Calculated properties

CePdSi3 (space group I4mm) by r2SCAN → site magnetic moment (max.) 0.91 μB, net magnetization 0.12 T, spin polarization ratio at the Fermi energy (absolute value) 42 %, energetic preference for ferromagnetism over the lowest-lying alternative ordering 32 meV per magnetic atom